[ωB97M(2)//PBE0-D3(BJ)] gas-phase reaction Zr(NMe2)3(NEt2) → Zr(NHEt)(NMe2)3 + C2H4 (remark: not checked against measurements): activation enthalpy at 298 K (one step) = 272.1 kJ/mol
[r2SCAN-D4//ωB97X-D3(BJ)] gas-phase oxygen transfer Ru(chd)(CO)2 + N2O → RuO(chd)(CO)2 + N2, chd: 1,3-cyclohexadiene (remark: the same calculation in ωB97M-V missed its lab check on activation energies; a lower saddle may exist): activation enthalpy at 298 K (from separated reactants, singlet path) = 95.6 kJ/mol
[r2SCAN-D4//PBE0-D3(BJ)] gas-phase reaction GeH3(OSiMe3) → GeH2 + SiMe3(OH) (remark: not checked against measurements): activation enthalpy at 298 K (one step) = 225.9 kJ/mol
[r2SCAN-D4//ωB97X-D3(BJ)] gas-phase reaction CoCp(CO)2 + SiCl(OSiH3)3 → CoCl(CO)2 + Si(OSiH3)3(cyclo[CHCHCHCHCH]), second reactant: a molecular model of a chloride; surface modeled: silica (remark: not checked against measurements): activation enthalpy at 298 K (from separated reactants, triplet path) = 176.1 kJ/mol
[PW6B95-D3(BJ)//ωB97X-D3(BJ)] gas-phase reaction Hf(CH3)2Cp2 + HOSiH2OSiH2OH → Hf(OSiH2OSiH2OH)(CH3)Cp2 + CH4, path: proton relay through the neighboring OH; second reactant: a molecular model of a pair of neighbouring silanols; surface modeled: silica (remark: not checked against measurements; the direct proton transfer may be lower): activation enthalpy at 298 K (from separated reactants, singlet path) = -0.7 kJ/mol
[PBE0-D3(BJ)//ωB97X-D3(BJ)] SiHCl2 + SiCl4 abstraction channel of the gas-phase SiHCl3 + SiCl3 reaction (remark: the same calculation in ωB97M-V missed its lab check on activation energies): activation enthalpy at 298 K (from separated reactants, doublet path) = 58.5 kJ/mol
[ωB97M-V//ωB97X-D3(BJ)] gas-phase reaction HfI4 + Si(OH)(OSiH3)3 → Hf(OH)I3 + SiI(OSiH3)3, second reactant: a molecular model of a lone silanol; surface modeled: silica (remark: not checked against measurements; the saddle lies below the separated products; another of the model's groups binds in the highest saddle, which may lie too low): activation enthalpy at 298 K (from separated reactants, singlet path) = 11.4 kJ/mol
[r2SCAN-D4//ωB97M-V] gas-phase reaction Zr(OMe)3(OiPr) → ZrH(OMe)3 + Me2CO (remark: not checked against measurements; the saddle lies below the separated products): activation enthalpy at 298 K (one step) = 171.3 kJ/mol
[PW6B95-D3(BJ)//ωB97X-D3(BJ)] gas-phase reaction HF + SiH(NH2)3 → H2 + SiF(NH2)3, second reactant: a molecular model of a hydride on nitride; surface modeled: silicon nitride (remark: not checked against measurements): activation enthalpy at 298 K (from separated reactants, singlet path) = 74.5 kJ/mol
[optB88-vdW//PBE0-D3(BJ)] the gas-phase reaction Rh(MeCp)(chd) → Rh(cyclo[CH2CHCHCHCHCH]) + MeCpH, MeCpH: 1-methylcyclopentadiene, chd: 1,3-cyclohexadiene (remark: the same calculation in ωB97M-V missed its lab check on main-group barriers; the saddle lies below the separated products): activation enthalpy at 298 K (one step) = 239.1 kJ/mol
[ωB97M-V//ωB97X-D3(BJ)] gas-phase reaction MoO2Br2 + HOSiH2OSiH2OH → MoO(OSiH2OSiH2OH)(OH)Br2, second reactant: a molecular model of a pair of neighbouring silanols; surface modeled: silica (remark: not checked against measurements; a proton relay through the neighboring OH wasn't searched, and can be far lower; another of the model's groups binds in the highest saddle, which may lie too low): activation enthalpy at 298 K (from separated reactants, singlet path) = 35.1 kJ/mol
[ωB97M-V//ωB97X-D3(BJ)] the gas-phase protolysis TiCl4 + HI → TiCl3I + HCl (remark: this method missed its lab check on activation energies): activation enthalpy at 298 K (from separated reactants, singlet path) = 72.8 kJ/mol
[r2SCAN-D4//ωB97X-D3(BJ)] gas-phase abstraction Ni(acac)2 + Cl → Ni(CH3C(O)CHC(CH2)O)(acac) + HCl, acac: acetylacetonate (remark: the same calculation in ωB97M-V missed its lab check on activation energies; a ground state's spin is unsure): activation enthalpy at 298 K (from separated reactants, quartet path) = -56.2 kJ/mol
[CCSD(T)//ωB97X-D3(BJ)] abstraction reaction SiHCl3 + H → SiHCl2 + HCl in the gas phase (remark: the same calculation in ωB97M-V missed its lab check on activation energies): activation enthalpy at 298 K (from separated reactants, doublet path) = 79.5 kJ/mol
[r2SCAN-D4//PBE0-D3(BJ)] the gas-phase reaction TaCl4(NHEt) → TaCl4(NH2) + C2H4 (remark: not checked against measurements): activation enthalpy at 298 K (one step) = 268.5 kJ/mol
[PW6B95-D3(BJ)//ωB97X-D3(BJ)] protonolysis reaction Al(C2H5)3(g) + HI(g) → Al(C2H5)2I(g) + C2H6(g) (remark: the same calculation in ωB97M-V missed its lab check on activation energies): activation enthalpy at 298 K (from separated reactants, singlet path) = -12.7 kJ/mol
[ωB97M-V//ωB97X-D3(BJ)] the gas-phase reaction Hf(CH3)2Cp2 + cyclo[OSiH2OSiH2OSiH2] → Hf(OSiH2OSiH2OSiH2CH3)(CH3)Cp2, second reactant: a molecular model of a siloxane ring of three Si; surface modeled: silica (remark: not checked against measurements): activation enthalpy at 298 K (from separated reactants, singlet path) = 68.2 kJ/mol
[ωB97M(2)//PBE0-D3(BJ)] gas-phase reaction MoO2(tBu-amd)2 + NH3 → MoO2(NH2)(tBu-amd) + HtBu-amd, tBu-amd: N,N'-di-tert-butylacetamidinato (remark: not checked against measurements; the barrier from the reactants' complex may be much higher): activation enthalpy at 298 K (one step, from separated reactants) = 77.6 kJ/mol
[rev-vdW-DF2//PBE0-D3(BJ)] gas-phase reaction Pt(CH3)2(cod) → Pt(cyclo[CH2CH2CHCHCH2CHCHCH])(CH3) + CH4, cod: 1,5-cyclooctadiene (remark: the same calculation in ωB97M-V missed its lab check on main-group barriers; a bond opens before this saddle, over an unknown barrier): activation enthalpy at 298 K (one step) = 214.5 kJ/mol
[r2SCAN-D4//ωB97X-D3(BJ)] MoO2Br + CH3Br abstraction channel of the gas-phase MoO2Br2 + CH3 reaction (remark: the same calculation in ωB97M-V missed its lab check on activation energies; the saddle lies below the separated products): activation enthalpy at 298 K (from separated reactants, doublet path) = 29.0 kJ/mol
[r2SCAN-D4//ωB97X-D3(BJ)] the gas-phase silylation MoO2I2 + SiH4 → MoO2(SiH3)I + HI (remark: not checked against measurements): activation enthalpy at 298 K (from separated reactants, singlet path) = 152.5 kJ/mol
[r2SCAN+rVV10//PBE0-D3(BJ)] gas-phase reaction Sc(N(CH3)2)3 → ScH(N(CH3)2)2 + CH3NCH2 (remark: the same calculation in ωB97M-V missed its lab check on main-group barriers; the saddle lies below the separated products): activation enthalpy at 298 K (one step) = 104.0 kJ/mol
[r2SCAN-D4//ωB97X-D3(BJ)] the gas-phase silylation Pt(MeCp)(CH3)3 + Si2H6 → Pt(MeCp)(SiH3)(CH3)2 + SiH3CH3 (remark: not checked against measurements; part of the path wasn't followed, so the barrier may be higher; a far lower saddle may exist): activation enthalpy at 298 K (from separated reactants, singlet path) = 138.0 kJ/mol
[r2SCAN-D4//PBE0-D3(BJ)] the gas-phase reaction PH2(iBu) → PH3 + Me2C=CH2 (remark: not checked against measurements): activation enthalpy at 298 K (one step) = 260.0 kJ/mol